Q: What does r2SCAN give for FeSbV (space group No. 216)?
A: The enthalpy of formation is -0.12 eV per atom.